{"formula": "InTlTeO6", "sg": "P42nm, No. 102", "xc": "r²SCAN+rVV10", "G [GPa]": 53, "Young's modulus E [GPa]": 144}
{"formula": "Pb3BiIr4O14", "sg": "Pmma", "xc": "DFT (r2SCAN)", "G [GPa]": 98, "Young's modulus E [GPa]": 249}
{"formula": "LiAgCdSiO4", "sg": "I-4", "xc": "r²SCAN+rVV10", "G [GPa]": 27, "Young's modulus E [GPa]": 73}
{"formula": "La4RbAs2Te3", "sg": "P63/mmc, No. 194", "xc": "DFT (r2SCAN)", "G [GPa]": 25, "Young's modulus E [GPa]": 63}
{"formula": "Zr2La2O7 pyrochlore", "xc": "r²SCAN+rVV10", "G [GPa]": 90, "Young's modulus E [GPa]": 231, "measured": "shear modulus = 94.2 GPa (pyrochlore, ceramic, 298 K, fully dense value, ultrasonic pulse-echo), Young's modulus = 238.8 GPa (pyrochlore, ceramic, 298 K, fully dense value, ultrasonic pulse-echo)"}
{"formula": "Ru2GeSi", "sg": "Pmma", "xc": "DFT (r2SCAN)", "G [GPa]": 94, "Young's modulus E [GPa]": 251}
{"formula": "Co16Nb15TiGe12Si4", "sg": "Pm, No. 6", "xc": "DFT (r2SCAN)", "G [GPa]": 113, "Young's modulus E [GPa]": 287}
{"formula": "CdSrPF", "sg": "P4/nmm, No. 129", "xc": "r²SCAN+rVV10", "G [GPa]": 33, "Young's modulus E [GPa]": 84}